Calculated properties

- hexafluoroacetylacetone (enol) adsorbed on bare rutile TiO2(110), coverage 0.87 per nm², intact: r²SCAN+rVV10 (remark: at best metastable, as a reacted form is lower in r2SCAN+rVV10) maximum change in C–F bond length upon adsorption 0.089 Å